formula & method & result \\
\hline
cubic cadmium selenide (110) deposited on lanthanum lutetium oxide (001) & r2SCAN+rVV10 with HSE06 band edges & VBM of CdSe relative to LaLuO$_3$ 0.993 eV; CBM of CdSe relative to LaLuO$_3$ -4.17 eV \\
AlInN$_2$ (010) [wurtzite (10-10)] on vanadium pentoxide (001) & r2SCAN+rVV10 & work of separation 0.645 J/m^2; shortest distance across the interface 2.27 Å; interface dipole -2.07 eV \\